compound, system, method, remark, hole conductivity effective mass (directional harmonic mean) [m_e]
cristobalite-type boron phosphate, -, WC, doubtful, 3.689
B1 lithium chloride, "under biaxial strain of +2% in the (001) plane, other dimensions fixed", WC, doubtful, 1.131